Computed values

tetragonal Mo4Zr(100) surface [#87], 14.3 Å film by HSE06 → electron work function 4.28 eV
Pt2GeSi2 [P21/m], (100) surface, 11.9 Å film by PBEsol → electron work function 4.67 eV
LaYGa2Al2 [P-3m1], (11-20) surface, 6.4 Å film by r2SCAN → electron work function 4.01 eV
BiCu, two-dimensional crystal by vdW-DF3-opt1 → electron work function 3.96 eV
Ge2IrLa, (001) thin film, about 9 Å thick, with Cu for the outermost Ir by BLYP → electron work function 3.27 eV
cubic AlIrLiTa(110) surface [#216], 15.1 Å film by r2SCAN → electron work function 3.71 eV
orthorhombic CSiV3(001) surface [#62], 5.6 Å film by r2SCAN → electron work function 4.22 eV
orthorhombic IrScY(001) surface [#62], 12.8 Å film by vdW-DF-C09 → electron work function 2.37 eV